[r2SCAN] CuIr₃Rh₄ (C2/m, monoclinic): DOS at EF with SOC = 0.77 per eV per atom, E_coh with spin-orbit coupling = 5.53 eV/atom
[r2SCAN] SnNi₅Si (P4/mmm, tetragonal): DOS at EF with SOC = 0.18 per eV per atom
[r2SCAN] Pd₆RhTa₂ (C2/m, monoclinic): DOS at EF with SOC = 0.50 per eV per atom
[r2SCAN] InZnAu₁₄ (P4/mmm, tetragonal): DOS at EF with SOC = 0.31 per eV per atom
[r2SCAN] AlCuHf (Imma, orthorhombic): DOS at EF with SOC = 0.55 per eV per atom, E_coh with spin-orbit coupling = 4.91 eV/atom
[r2SCAN] LiAcIr2Ga2 (P-3m1): DOS at EF with SOC = 0.35 per eV per atom
[r2SCAN] Li3PaZr2S6 (C2/m): DOS at EF with SOC = 0.35 per eV per atom
[r2SCAN] AlHfSc (P6₃/mmc, hexagonal): DOS at EF with SOC = 0.90 per eV per atom, E_coh with spin-orbit coupling = 4.84 eV/atom
[r2SCAN] Sc₄Nb₂C₃Bi₃ (C2/c, monoclinic): DOS at EF with SOC = 0.45 per eV per atom
[r²SCAN+rVV10] BiSb2Se4 (Cmcm): DOS at EF with SOC = 0.43 per eV per atom
[r2SCAN] MoNb₂Ta (I4/mmm, tetragonal): DOS at EF with SOC = 1.06 per eV per atom
[r2SCAN] HfZrCSe (P-6m2): DOS at EF with SOC = 0.16 per eV per atom
[r2SCAN] PuTh₂S₃ (C2/m, monoclinic): DOS at EF with SOC = 0.70 per eV per atom
[r2SCAN] Fe₄HfP₁₂ (Im3̄, cubic): DOS at EF with SOC = 0.05 per eV per atom, E_coh with spin-orbit coupling = 4.26 eV/atom
[r2SCAN] Sn₄Ni₁₅Hf (P4/mmm, tetragonal): DOS at EF with SOC = 0.44 per eV per atom
[r2SCAN] Sn₂AgLa₅ (I4/mmm, tetragonal): DOS at EF with SOC = 1.02 per eV per atom
[r2SCAN] Au₄Pd₃Y₂ (C2/m, monoclinic): DOS at EF with SOC = 0.39 per eV per atom
[r²SCAN+rVV10] Cs2TlAgBr6 (Fm-3m): DOS at EF with SOC = 0.15 per eV per atom
[r2SCAN] Ba5AgAu2 (I4/mcm): DOS at EF with SOC = 0.83 per eV per atom
[r2SCAN] HfScP₂ (R3̄m, rhombohedral): DOS at EF with SOC = 0.35 per eV per atom, E_coh with spin-orbit coupling = 5.77 eV/atom
[r2SCAN] Cu₂Pt₄Co (Cmmm, orthorhombic): DOS at EF with SOC = 0.72 per eV per atom, E_coh with spin-orbit coupling = 4.78 eV/atom
[r2SCAN] AuPuSbH (P4/nmm, tetragonal): DOS at EF with SOC = 0.47 per eV per atom
[r2SCAN] SnZnRh₄Sc₂ (R3̄m, rhombohedral): DOS at EF with SOC = 0.15 per eV per atom
[r²SCAN+rVV10] La2Pt2Te (I4/mmm): DOS at EF with SOC = 0.42 per eV per atom
[r2SCAN] GaIr₂Sc (Fm3̄m, cubic): DOS at EF with SOC = 0.10 per eV per atom
[r2SCAN] BiAgPd₂ (P4/mmm, tetragonal): DOS at EF with SOC = 0.33 per eV per atom
[r2SCAN] PtNiCoTi (Pmmm, orthorhombic): DOS at EF with SOC = 0.30 per eV per atom, E_coh with spin-orbit coupling = 5.32 eV/atom
[r2SCAN] In₆Au₂Sr (P4/mmm, tetragonal): DOS at EF with SOC = 0.40 per eV per atom
[r2SCAN] Pt7GaGe2Bi2 (I4/mmm): DOS at EF with SOC = 0.57 per eV per atom
[r2SCAN] Zn₂AuTi (F4̄3m, cubic): DOS at EF with SOC = 0.45 per eV per atom
[r2SCAN] Au₆Cu₅ (Immm, orthorhombic): DOS at EF with SOC = 0.30 per eV per atom
[r2SCAN] Ac₂Ca₃Sb₃O₁₄ (C2/m, monoclinic): DOS at EF with SOC = 0.23 per eV per atom